r2SCAN meta-GGA predicts that iodine trapped by the carbon vacancy in tantalum carbide (Fm-3m) (I with 6 Ta and 12 C neighbors, including C vacancy formation, chemical potentials from gaseous I2 for I and the pure element for C) (remark: not checked against measurements; the small cell strains the trapped impurity, raising its energy) has a heat of solution without zero-point correction of 9.44 eV and a dissolution energy including zero-point vibrational energy of 9.48 eV.
HSE06 on r²SCAN geometries predicts that an In atom (bonded to 6 O; to 5 O without the defect; 2.04 Å from the defect) at an O vacancy with one H 4.2 Å away (charge +1; as H on metal; the missing O was bonded to 3 In and 1 Zn; the metals nearest to the vacant site are In at 2.0 Å, In at 2.3 Å, In at 2.5 Å, Zn at 2.6 Å and Zn at 2.6 Å) in amorphous indium zinc oxide with an atomic In:Zn ratio of 1:1 (remark: such values missed their lab check, which had only other elements; a learned potential made the glass) has an indium-115 quadrupolar coupling C_Q of -162 MHz.
HSE06 hybrid DFT predicts that V_O + N near the interface of a-ZrO<sub>2</sub> on a-SiO<sub>2</sub> (distance from interface 1 into the amorphous ZrO<sub>2</sub>: 0.3 Å) (remark: one site in one model) has a net spin polarization N↑ − N↓ in charge state +1 of 0.00 Bohr magnetons, a distance from the N atom to its nearest bonded neighbor, O, in the +1 charge state of 1.526 angstrom and a q<sub>IAO</sub>(N), charge state +1 of -0.67 e.
PBEsol on r²SCAN+rVV10 geometries predicts that an MFM capacitor at 0 V (ferroelectric: tetragonal P4mm BaTiO<sub>3</sub> (001), both electrodes: Pt (001)) (17 cation planes thick, ending in TiO2, fcc Pt strained to fit the film, abrupt single-domain model, with Sn in place of all the outermost cations at its top interface, polarized toward the top interface, reached by spontaneous reversal from the opposite polarity) (remark: not checked against measurements) has an out-of-plane electric field E<sub>z</sub> inside the film (negative if antiparallel to P) of 2.9 MV/cm.
r2SCAN meta-GGA gives TaN (P-62m) (ε-phase structure, in tension along [0001], other stresses relaxed) (remark: past the first instability in r2SCAN) a lateral strain normal to both the tensile axis and [2-1-10] at 20% elongation of -3.4 %, a lateral strain normal to both the tensile axis and [2-1-10] at 22.5% elongation of -3.6 %, a lateral strain normal to both the tensile axis and [2-1-10] at 25% elongation of -3.8 %, a lateral strain normal to both the tensile axis and [2-1-10] at 27.5% elongation of -3.9 %, a lateral strain normal to both the tensile axis and [2-1-10] at 30% elongation of -4.1 % and a lateral strain normal to both the tensile axis and [2-1-10] at 32.5% elongation of -4.2 %.
r²SCAN+rVV10 with HSE06 band edges gives Ni at an interstitial site in cristobalite-like germanium diselenide (I-42d) (remark: a lower state may be missing; a further charge may be stable) a lower end of the stable charge-state range of -1 e.
LAK on r²SCAN geometries gives an O atom (bonded to 1 In and 2 Zn; 3.77 Å from the defect) at an O vacancy holding two H (charge +2; as one H on metal and a hydroxyl; the missing O was bonded to 4 In; nearest metals In at 2.2 Å, In at 2.2 Å, In at 2.5 Å, Zn at 3.0 Å and In at 3.1 Å) in amorphous indium gallium zinc oxide with an atomic ratio of In:Ga:Zn = 2:1:3 (remark: such values missed their lab check; a learned potential made the glass; includes a lasting rearrangement of the glass) a ¹⁷O NMR quadrupolar coupling parameter C_Q of 4.35 MHz.
a mean-field microkinetic model on r²SCAN+rVV10//rev-vdW-DF2 (worse than guessing on published processes) gives thermal atomic layer deposition of MoSi<sub>2</sub> on the Si-terminated (10-11) surface of hexagonal MoSi<sub>2</sub> using sequential MoBr<sub>4</sub>, SiH<sub>4</sub> and H<sub>2</sub> pulses (doses: 10 Pa for 2 s then 100 Pa for 10 s then 100 Pa for 10 s, with 5 s purges) (remark: this model missed its lab check; growth from the precursor alone may be false; some by-products' volatility is assumed; saturation is unsure, as dense layers rebuild the surface; a dose's limit may be the assumed depth at some temperatures; near this end, the outcome rests on a by-product's vapour pressure, which is very unsure) a highest temperature of the ALD window, scanned from 50 to 400 °C of 400 °C.
r²SCAN+rVV10 with HSE06 band edges predicts that Rh on Mg's site in MgZnSe2 (P-4m2) (an ordered alloy) has a lower end of the stable charge-state range of -1 e.
rev-vdW-DF2 on r²SCAN+rVV10 geometries gives single N atom on free-standing 1L h-BN with a 21.8° 5–7 tilt grain boundary and B–B bonds (deposited from below, landing site, relaxed defect's faces inequivalent (one called upper)) a total magnetic moment of 1 Bohr magnetons.
r²SCAN + transition-state theory predicts that F interstitial in amorphous In-Ga-Zn-O (In:Ga:Zn = 1:3:6) (mean across sites) (remark: a learned potential made the glass; not checked against measurements; a lower hop is often missed; one hop doesn't show how mobile it is; leaves out hops that are too fast for the theory, which lowers the mean) has a log10 of the F hopping rate in s⁻¹ over the lowest barrier, charge state -1, at 100 °C of 1.7, a log10 of the F hopping rate in s⁻¹ over the lowest barrier, charge state -1, at 250 °C of 5.0 and a log10 of the F hopping rate in s⁻¹ over the lowest barrier, charge state -1, at 400 °C of 6.8.
r2SCAN meta-GGA gives Sn-doped GaP (F-43m, 3.9×10²⁰ cm⁻³, 1.56% of Ga sites substituted) (periodically doped with neutral impurities, r2SCAN cell parameters from before doping, excluding SOC) (remark: not checked against measurements) an energy of the L-point electron valley measured from the conduction-band edge, without doping of 0.184 eV, a doping shift ΔE<sub>L</sub> − ΔE<sub>c</sub> of the CB valley at L relative to the band edge of 0.003 eV, an undoped-host Γ-valley offset E<sub>Γ</sub> − E<sub>c</sub> of 0.486 eV and a shift of the Γ-point conduction band valley relative to E<sub>C</sub> after doping of -0.032 eV.
r2SCAN meta-GGA gives Ti diffusion via vacancies in Ta<sub>2</sub>AlC (P6<sub>3</sub>/mmc) (starting from Ti_Al + V_Al, lowest-energy pair with Ti moved to the Ta site) a m_Ti at the TS of 0.56 Bohr magnetons, a relaxation volume at the saddle point of 3.3 Å3, a shortest Ti-Al interatomic distance at the saddle point of 2.61 angstrom and a shortest Ti-Ta interatomic distance at the saddle point of 2.63 angstrom.
DFT (PBEsol) gives the band of the twist of NH2 bonded to Hf and Si (the lower in wavenumber of 2 such; one mode per cell) at the reacting site after the step N-HfCl(NH2)2* + NH3 → N-Hf(NH2)3* + HCl (earlier: HfCl4 binds at N-H and loses Cl as HCl, then NH3 replaces the grafted group's Cl with NH2, releasing HCl (twice)) on β-Si<sub>3</sub>N<sub>4</sub>(0001) with 6.0 NH<sub>2</sub>/nm² and 6.0 NH/nm² (1.5 nm² per periodic cell) (remark: such values missed their lab check in r2SCAN+rVV10; the product may have lower forms) a ν̃_harm of 908 cm^-1.
r²SCAN+rVV10 gives the reaction O-H* + Ta(NMe2)5 → O-Ta(NMe2)4* + HNMe2 (first ligand exchange) on hydroxylated anatase TiO<sub>2</sub>(001) (4.7 terminal OH nm⁻²) (in-plane supercell area 1.28 nm²) a zero-point vibrational energy (ZPVE) correction to the reaction energy between separated reactants and separated products of 0.01 eV.
TASK on r²SCAN geometries predicts that Ge-doped Zn<sub>2</sub>SnO<sub>4</sub> (P<sub>4122</sub>), 6.25% Ge_Zn, 1.5×10²¹ cm⁻³ (ordered array of neutral impurities, 4 nearest-neighbor O, pure host's r2SCAN lattice, local symmetry 2, spin-orbit coupling neglected) (remark: not checked against measurements; another form is close in energy, and other methods may prefer it) has a calculated center of gravity of the in-gap impurity band relative to the valence-band maximum of 2.01 eV, a calculated E<sub>min</sub> − E<sub>VBM</sub> for the impurity band in the gap of 1.65 eV, a calculated in-gap impurity band maximum above the valence band edge of 2.08 eV, an in-gap impurity band (IB) occupancy of 100 %, a fraction of the in-gap impurity band localized on Ge of 30 % and a percentage of the dopant-induced band in the gap residing on the atoms next to germanium of 47 %.
ωB97X-D3(BJ) gives the gas-phase addition WOF4 + SiH3N(CH3)2 → W(N(CH3)2)(SiH3O)F4 an entropy of activation at 298 K and 1 bar (singlet pathway, from separated reactants) of -199.9 J/(mol K) and a ΔZPE‡ (singlet, relative to separated reactants) of 8.9 kJ mol⁻¹.
rev-vdW-DF2 gives HCOOH* dissociation to HCOO* + H* on O/Ru(0001) with 5.9 O atoms/nm² (slab cell with a surface area of 1.02 nm²) (remark: this method missed its lab check on clean surfaces' barriers; any barrier to entering the layer is left out) an apparent activation barrier, referenced to the gas-phase reactant of -0.44 eV.
r²SCAN molecular dynamics predicts that a knocked-on carbon atom in silicon carbide (P6<sub>3</sub>mc) (4H stacking, struck atom on one of the non-equivalent sites with 4 Si first neighbours, 0 K cell of 192 atoms, knock-on direction [0.45 0.55 -1 0.12], tilted 26° from the vector to a bonded neighbour, C atom 3.0 Å ahead along the recoil line and 0.8 Å off it, individual trajectory with 51.4 eV initial kinetic energy) has an elapsed time t at peak PE of 59.7 fs, a PKA displacement magnitude Δr at maximum E<sub>pot</sub> of 3.00 angstrom, a shortest C-C interatomic distance in the supercell during the trajectory of 1.23 angstrom, a d<sub>min</sub>(C–Si) reached in the cell of 1.14 angstrom and a shortest Si-Si interatomic distance in the supercell during the trajectory of 1.90 angstrom.
r2SCAN meta-GGA gives Co diffusion along the Σ13 (431)[-111] symmetric tilt grain boundary in fcc Cu (remark: this method missed its lab check; may depend on the cell's width) an activation energy in the easiest direction minus the bulk value of -0.54 eV and an activation enthalpy of s·δ·D<sub>gb</sub> relative to volume diffusion, lowest-energy direction of -0.54 eV.
RPBE//rev-vdW-DF2 gives SiF4 adsorbed on Si-terminated tetragonal WSi2(112) precovered with 14.5 Si per nm² (1.24 nm² cell) (remark: the same calculation in rev-vdW-DF2 missed its lab check on clean surfaces; an adsorbed state may be short-lived; the search may have missed a lower arrangement of the layer) an adsorbate binding energy (negative = attractive) of 0.09 eV and a ΔΔE_ads vs. clean surface (positive = weaker binding) of 0.01 eV.
HSE06 hybrid DFT gives substitutional Sc on the Al site next to a N-site vacancy in wurtzite aluminum nitride (P6<sub>3</sub>mc) (charge +2, spin 1/2, about Cs symmetry, nucleus: Al with 3 N at 1.82 to 1.84 Å, 3.43 Å from the atom with the most spin) (remark: the isotropic part lacks core polarization) a smallest-magnitude principal value of the ²⁷Al hyperfine tensor of -4.45 MHz, an aluminum-27 A-tensor principal value ranked second by magnitude of -10.0 MHz and a largest-magnitude principal value of the ²⁷Al hyperfine tensor of -10.0 MHz.
PBEsol ΔSCF on r²SCAN+rVV10 geometries predicts that an N atom (bonded to 2 C and Ta; one of 2 alike) of intact adsorbed Ta(NMe2)5 on bare Rh(111) (coverage 1.01 per nm²) (remark: not checked against measurements; at best metastable, as a reacted form is lower; the hole is probably overscreened in this small cell; a charge-transfer final state, so the main line may lie higher) has a core-level N 1s binding-energy shift (relative to N bonded to 2 C and Ta in gaseous Ta(NMe2)5, a mean over 5 such atoms, after adding the adsorbate-free surface's work function) of 0.24 eV.
PBE0-D3(BJ)//ωB97X-D3(BJ) gives the abstraction reaction ZrF<sub>4</sub> + GeH<sub>3</sub> → ZrF<sub>3</sub> + GeH<sub>3</sub>F in the gas phase (remark: the same calculation in ωB97M-V missed its lab check on transition metals' reaction enthalpies) a molar reaction enthalpy Δ<sub>r</sub>H at T = 298 K of 120.6 kJ mol⁻¹.